According to HSE06, Ba5Sb2O9Cl2 (No. 166) has a calculated lowest direct bandgap of 2.99 eV.

At the PBEsol+DMFT at 600 K level, lanthanum vanadium oxide (LaVO3) (No. 166) (double counting: following, kelvin: 600) shows a percentage of magnetic-ion-derived states at the poorer edge of the DMFT gap Eg, reported as 0 if Eg is zero or set by a wide band of 0.0 %.

According to r2SCAN+rVV10, RbNiIO6 (No. 149) has a total magnetic moment per atom of 0.00 μ_B/atom.

According to GGA-PBE, Na2WS4 (P-421c) has a bulk elastic modulus of 13 GPa.

At the r²SCAN level, sudburyite (PdSb) shows a G-modulus of 33 GPa and a Young's modulus of 91 GPa.

According to r²SCAN, V2Fe4AlSi (R-3m) (no spin) has a G-modulus of 117 GPa and a Young's modulus of 306 GPa.

At the HSE06 level, Li2ZrSiO5 (No. 2) shows a calculated lowest direct bandgap of 6.25 eV.

At the r²SCAN level, scandium iridium silicide (ScIrSi) (No. 62) shows an atomic volume of 15.9 Å³/atom.

According to r2SCAN+U, VSb2O6(OH) (P-1) has a total magnetic moment per atom of 0.00 μ_B/atom.

According to r2SCAN+rVV10, Cu2SiTe3 (No. 44) has a mass per unit volume of 5.81 g/cm3, an energy above the lowest-energy combination of other phases of 21 meV/atom, a cohesive energy of 3.52 eV/atom and a DOS(EF) of 0.12 per eV per atom. Experiment gives Cu2SiTe3 (cubic or tetragonal) a density of 5.47 g/cm³ (300 K).

At the r2SCAN+rVV10 level, cesium mercury bromide (CsHgBr3) (No. 152) shows a total magnetic moment per atom of 0.00 μ_B/atom.

At the HSEsol level, sodium aluminum telluride (NaAlTe2) (No. 152) shows a calculated band gap Eg of 2.91 eV.

According to r2SCAN+U, calcium iron fluoride (CaFeF6) (No. 4) has an atomic volume of 12.8 Å³/atom.

At the HSE06 level, lithium nickel ruthenium fluoride (LiNiRuF6) (No. 146) shows a calculated lowest direct bandgap of 2.83 eV.

According to r²SCAN, LuTi2Ga4 intermetallic (No. 139) has an atomic volume of 17.2 Å³/atom.

According to r²SCAN, Lu2InH (I-4m2) has a mass per unit volume of 9.70 g/cm3, an energy above the lowest-energy combination of other phases of -6 meV/atom, a cohesive energy of 3.94 eV/atom and a DOS(EF) of 0.38 per eV per atom.

According to GGA-PBE, cesium zinc sulfide (Cs2Zn3S4) (No. 72) has a formation enthalpy of -0.99 eV/atom.

At the r²SCAN level, Ba3Au (P63/mcm) shows an atomic volume of 54.6 Å³/atom.

At the r²SCAN level, silver chromium fluoride (AgCrF5) (No. 15) shows a mass per unit volume of 4.59 g/cm3 and a cohesive energy of 3.88 eV/atom.

According to r2SCAN+rVV10, rubidium calcium hydride (Rb2CaH4) (No. 139) has a total magnetic moment per atom of 0.00 μ_B/atom.

At the r2SCAN+rVV10 level, RbFe2Cl2F5 (I4/mmm) shows a G-modulus of 22 GPa and a Young's modulus of 54 GPa.

According to r²SCAN, Ti3Ni intermetallic (No. 223) (NM calculation) has an atomic volume of 14.9 Å³/atom.

According to r2SCAN+rVV10, InGaSeS2 (Cmc21) has a mass per unit volume of 4.66 g/cm3, an energy above the lowest-energy combination of other phases of -7 meV/atom and a cohesive energy of 3.68 eV/atom.

At the r²SCAN level, potassium zinc nickel fluoride (KZnNiF7) (No. 74) shows an atomic volume of 13.8 Å³/atom.